Calculated properties

At the DFT-PBEsol level, ordered Zn$_{0.75}$Hg$_{0.25}$Te (#186) shows an elastic stiffness coefficient c$_{13}$ of 27.60 GPa, an elastic stiffness coefficient c$_{33}$ of 92.88 GPa and an elastic stiffness coefficient c$_{44}$ of 17.17 GPa.
According to PBE+D3(BJ), ordered In$_{0.25}$Ga$_{0.75}$Se$_{0.75}$S$_{0.25}$ (#156) has an elastic stiffness coefficient c$_{13}$ of 11.69 GPa, an elastic stiffness coefficient c$_{33}$ of 35.35 GPa and an elastic stiffness coefficient c$_{44}$ of 10.66 GPa.
At the PW91 level, scandium orthoaluminate (#161) shows an elastic stiffness coefficient c$_{13}$ of 90.62 GPa, an elastic stiffness coefficient c$_{33}$ of 250.5 GPa, an elastic stiffness coefficient c$_{44}$ of 99.31 GPa, a VRH Poisson's ratio of 0.262, a longitudinal acoustic velocity (polycrystalline average) of 8.912 km/s and a transverse elastic wave velocity in the polycrystal of 5.059 km/s. In experiments on ScAlO3 (Pnma), the longitudinal speed of sound is 9.25 km/s (polycrystal, bulk density 4.15 g/cm3). In experiments on ScAlO3 (perovskite, Pnma), the transverse speed of sound is 5.72 km/s (isotropic aggregate value).
At the GFN1-xTB (tight binding) level, ordered Ge$_{0.2}$Si$_{0.8}$C (#160) shows an elastic stiffness coefficient c$_{13}$ of 82.03 GPa, an elastic stiffness coefficient c$_{33}$ of 432.0 GPa and an elastic stiffness coefficient c$_{44}$ of 110.0 GPa.
According to DFT-PBEsol, epsilon-ZrH2 (I4/mmm) has an elastic stiffness coefficient c$_{13}$ of 114.7 GPa, an elastic stiffness coefficient c$_{33}$ of 156.4 GPa, an elastic stiffness coefficient c$_{44}$ of 34.66 GPa, a VRH Poisson's ratio of 0.391, a longitudinal acoustic velocity (polycrystalline average) of 5.666 km/s and a transverse elastic wave velocity in the polycrystal of 2.396 km/s.
At the DFT-PBE level, VNbC$_{2}$ (#123) (on the lattice of ZrNbC2) shows an elastic stiffness coefficient c$_{13}$ of 64.67 GPa, an elastic stiffness coefficient c$_{33}$ of 288.8 GPa, an elastic stiffness coefficient c$_{44}$ of 139.8 GPa, a VRH Poisson's ratio of 0.150, a longitudinal acoustic velocity (polycrystalline average) of 7.249 km/s and a transverse elastic wave velocity in the polycrystal of 4.652 km/s.
At the DFT (LDA) level, zinc germanium dinitride (#166) shows an elastic stiffness coefficient c$_{13}$ of 95.98 GPa, an elastic stiffness coefficient c$_{33}$ of 446.7 GPa, an elastic stiffness coefficient c$_{44}$ of 55.55 GPa, a VRH Poisson's ratio of 0.296, a longitudinal acoustic velocity (polycrystalline average) of 7.006 km/s and a transverse elastic wave velocity in the polycrystal of 3.774 km/s.
According to DFT-PBE, Hg3SeTe2 (P3m1) (remark: doubtful) has an elastic stiffness coefficient c$_{13}$ of 23.21 GPa, an elastic stiffness coefficient c$_{33}$ of 63.01 GPa and an elastic stiffness coefficient c$_{44}$ of 11.32 GPa.